When a neutral Li interstitial in PbCdSeTe in R3m (28-atom cell, from the pure elements) is calculated with PET-OMat-S (machine-learned potential), the formation energy is -1.0 eV.
We ran PBEsol on the Ge_In defect in indium monobismuthide (InBi) in P4/nmm, #129 (Ge doping level: 25%) and found that its density of states within about 0.4 eV of the Fermi level is 0.380 states/eV per atom.